{"compound": "solid Ga(CNtBu)(tBu)3", "system": "molecular solid, space group: P21/c, formula units per primitive cell: 8", "method": "PBE0-D4//rev-vdW-DF2", "remark": "the same calculation in rev-vdW-DF2 missed its lab check on differences between like compounds", "static energy of sublimation ΔE_sub, phonons and molecular vibrations excluded [kJ mol⁻¹]": 98.0, "Δ_subH at 298 K (approximated by static Δ_subE − 2RT) [kJ mol⁻¹]": 93.1, "change in D4 dispersion energy on sublimation (static, gas minus crystal) [kJ mol⁻¹]": 102.8}
{"compound": "Ge(100)-(2×1), with one Br on each dimer atom", "system": "etch step (*Ge)2(*GeBr)GeBr + Cl(g) → (*Ge)2GeBrCl + *GeBr• (Cl• breaking the Ge-Ge dimer bond), 1.28 nm² cell", "method": "r²SCAN+rVV10", "remark": "this method missed its lab check on barriers; a barrierless path may exist; semilocal DFT tends to lower or remove radicals' barriers; without the halogen atom's spin-orbit coupling", "apparent activation barrier relative to the separated reactants [eV]": -1.29}
{"compound": "gaseous HfEtCl2", "system": "name: dichloro(ethyl)hafnium", "method": "G0W0@ωB97X-D3(BJ)//ωB97X-D3(BJ)", "remark": "not checked against measurements", "binding energy of occupied level 1, counted from the highest, with levels of like energy grouped [eV]": 7.5, "binding energy of occupied level 2, counted from the highest, with levels of like energy grouped [eV]": 9.8, "binding energy of occupied level 3, counted from the highest, with levels of like energy grouped [eV]": 12.0, "binding energy of occupied level 4, counted from the highest, with levels of like energy grouped [eV]": 12.2, "binding energy of occupied level 5, counted from the highest, with levels of like energy grouped [eV]": 12.7, "binding energy of occupied level 6, counted from the highest, with levels of like energy grouped [eV]": 12.8}
{"compound": "monoclinic HfO2", "space_group": "P21/c", "system": "Sr substitutional on Hf complexed with interstitial H, charge 0, spin 1/2, about C1 symmetry, nucleus: O with 2 Hf at 2.03 to 2.10 Å, 1 O at 2.08 Å and 1 Sr at 2.36 Å, with the most spin", "method": "HSE06", "remark": "this charge is never the stable one", "¹⁷O principal hyperfine coupling constant (smallest in magnitude) [MHz]": 34.5, "oxygen-17 hyperfine interaction tensor eigenvalue with the middle absolute value [MHz]": 36.2, "largest-magnitude principal value of the ¹⁷O hyperfine tensor [MHz]": -237, "core contribution to the ¹⁷O Fermi contact term [MHz]": 78.0}
{"compound": "interstitial O near the interface of amorphous HfO2 on monolayer MoS2", "system": "0.4 Å into the monolayer MoS2 from interface 1, bonded to 3 Hf at charge +1, bonded to 3 Hf at charge -2", "method": "HSE06+D3(BJ)", "remark": "one site in one model; includes a wider rearrangement of the stack; the defect moves or rebonds away from this site; not converged with the cell's size; its depth differs with its charge; this method missed its lab check", "disproportionation energy U_eff for 2 D^q → D^(q+1) + D^(q−1), q = 0 [eV]": 3.56, "disproportionation energy U_eff for 2 D^q → D^(q+1) + D^(q−1), q = -1 [eV]": -2.29}
{"compound": "bare (110) surface of RuO2", "system": "ordered monolayer of the sulfonic acid C4H10O3S (R-SO3H → RSO3* + H*, R = butyl, H* on a surface anion), molecular coverage 3.4 nm⁻², 2 per periodic cell", "method": "BEEF-vdW on rev-vdW-DF2 geometries", "remark": "not checked against measurements; r2SCAN+rVV10's magnetism here may be an artefact", "work function of the bare surface [eV]": 5.79}
{"compound": "Si", "space_group": "Fd-3m", "system": "interstitial Mo at the perfect screw dislocation, Burgers vector 1/2⟨110⟩, line along ⟨110⟩, core structure: glide set, reconstructed with a double period, one defect per 15.4 Å of line", "method": "r2SCAN", "remark": "this method missed its lab check", "Eb to the dislocation (q = 0, Eb > 0 attractive) [eV]": 0.70}
{"compound": "reaction Ni(CH2CHCH2)(Cp)* → Ni(CH2CHCH)(Cp)* + H* on Al/Ni-terminated NiAl(110) precovered with 22.4 Ni per nm²", "system": "in-plane cell area 0.94 nm²", "method": "harmonic transition-state theory on optB88-vdW//rev-vdW-DF2", "remark": "the same calculation in rev-vdW-DF2 missed its lab check on clean surfaces' barriers; the surface itself rearranges; the program warned about an electronic state; an adsorbate's ring lies on the surface, and has nearly left its metal; an adsorbed state may be short-lived; the layer rearranges into a higher form than its reference, and a lower one may exist; only an estimate, as no saddle converged; may be too fast, as any rise to the separated fragments isn't counted", "log10(kf/s⁻¹) at 200 °C": 6.9, "log10(kf/s⁻¹) at 300 °C": 7.9, "log10(kf/s⁻¹) at 400 °C": 8.7}
{"compound": "CH3OH(ads) → CH3(ads) + OH(ads) on Al-terminated ZrAl3-type ZrAl3(110)", "method": "optB88-vdW//rev-vdW-DF2", "remark": "the same calculation in rev-vdW-DF2 missed its lab check; a lower path, on which other bonds change too, may exist", "activation energy (Ea) relative to the adsorbed reactant state [eV]": 1.20, "Ea,app (from the gas-phase reactant) [eV]": 0.39}
{"compound": "beta-SiC", "system": "Au substitutional on Si, 3C polytype, charge +1, spin 1, about C1 symmetry, nucleus: C with 4 Si at 1.88 to 1.89 Å, 2.92 Å from the atom with the most spin, mean of 3 alike", "method": "HSE06", "remark": "the ground state is unsure", "smallest-magnitude principal value of the ¹³C hyperfine tensor [MHz]": 5.02, "¹³C hyperfine tensor eigenvalue with the second-largest absolute value [MHz]": 5.06, "¹³C hyperfine tensor eigenvalue with the largest absolute value [MHz]": 11.1, "core spin-polarisation contribution to the ¹³C Fermi contact term [MHz]": -2.04}
{"compound": "Al(C2H5)3 adsorbed on Al-terminated RuAl(100) precovered with 3.1 (Cp) per nm²", "system": "1.61 nm² cell", "method": "r²SCAN+rVV10//rev-vdW-DF2", "remark": "the same calculation in rev-vdW-DF2 missed its lab check on clean surfaces; the clean surface's cell may differ in width; it binds differently on the clean surface", "shift in adsorption energy vs. the clean surface (positive if weaker) [eV]": 0.94}
{"compound": "hydroxylated anatase TiO2(001) slab with 4.7 terminally bound OH per nm² of surface", "system": "C atom (in C4H13N2OTi; bonded to 3 H and N; one of 4 alike) of the adsorbed product of the step O-Ti(NMe2)3* + OH → O-Ti(NMe2)2(OH)* + NMe2 (earlier: Ti(NMe2)4 binds at O-H and loses NMe2 as HNMe2), coverage = 0.78/nm2", "method": "r²SCAN+rVV10", "remark": "the real surface's full reconstruction is left out; the product may have lower forms", "shortest C–H bond [Å]": 1.09, "maximum bond distance r_max(C–H) [Å]": 1.10, "C-N bond distance [Å]": 1.45, "height relative to the topmost heavy atom of the surface before adsorption [Å]": 2.1}
{"compound": "amorphous In-Ga-Zn oxide (In:Ga:Zn = 2:1:2)", "system": "O atom (bonded to 1 In and 3 Zn; 3.78 Å from the defect) at an O vacancy (charge +2; the missing O was bonded to 2 In, 1 Ga and 1 Zn; nearest metals Ga at 1.6 Å, Zn at 1.9 Å, In at 2.5 Å, In at 2.7 Å and In at 3.3 Å)", "method": "LAK on r²SCAN geometries", "remark": "such values missed their lab check; a learned potential made the glass; includes a lasting rearrangement of the glass", "¹⁷O quadrupolar coupling constant C_Q [MHz]": 1.89}
{"compound": "a-Ga-Zn-O (Ga:Zn = 2:1) containing an O_i defect", "system": "charge 0, as a peroxide ion, with O bonded to Ga at 1.95 Å, Zn at 2.03 Å, Ga at 2.03 Å, and O bonded to Ga at 1.99 Å, Zn at 2.22 Å", "method": "r2SCAN", "remark": "a learned potential made the glass", "distance between the two bonded oxygen atoms [Å]": 1.477, "ω_max of the defect (harmonic, host fixed) [cm⁻¹]": 873, "mean q_Bader of that O [e]": -0.72}
{"compound": "clean (10-10) surface of AlN", "system": "N atom (in C2H6N; bonded to 2 C, and to Al of the surface) of reacted ZrCp(NMe2)3 (split into C9H17N2Zr (on Al and N) and C2H6N (on Al)), coverage = 0.59/nm2", "method": "r²SCAN ΔSCF on r²SCAN+rVV10 geometries", "remark": "not checked against measurements; other products may be lower", "N 1s chemical shift relative to N bonded to 2 C and Zr in gaseous cyclopentadienyltris(dimethylamido)zirconium, averaged over 3 such atoms [eV]": -0.45, "initial-state part of the N 1s shift (relative to N bonded to 2 C and Zr in gaseous ZrCp(NMe2)3, a mean over 3 such atoms) [eV]": 0.15, "final-state (screening) part of the N 1s shift (relative to N bonded to 2 C and Zr in gaseous ZrCp(NMe2)3, a mean over 3 such atoms) [eV]": -0.60}
{"compound": "PtAl2", "space_group": "Fm-3m", "system": "La substitutional on Pt, chemical potentials bounded by the elemental phases or spontaneous vacancy formation, competing compounds not considered", "method": "r2SCAN", "remark": "not checked against measurements", "La impurity formation energy in the Pt-rich limit, referenced to bulk La [eV]": 3.71, "La impurity formation energy in the Al-rich limit, referenced to bulk La [eV]": 0.81}